Simulation summary

MgPbSSe (C2/m)
functional: PET-OMAD-S+D3(BJ) (machine-learned potential)
shear modulus (Hill average): 33.08 GPa
Young's modulus (Hill average): 84.66 GPa
Poisson's ratio (Hill average): 0.280
longitudinal speed of sound in a polycrystal: 4.083 km/s
transverse speed of sound in a polycrystal: 2.258 km/s
elastic Debye temperature: 267.6 K

MgZn5TeSSe4 (Cm)
functional: MACE-MPA-0+D3(BJ) (machine-learned potential)
shear modulus (Hill average): 21.59 GPa
Young's modulus (Hill average): 57.71 GPa
highest zone-centre vibration of the computed cell: 346.6 cm⁻¹
energy of mixing from MgZn5S2Se4 and MgZn5Te2Se4 in the Cm structure: 18.28 meV/atom
Poisson's ratio (Hill average): 0.337
longitudinal speed of sound in a polycrystal: 4.263 km/s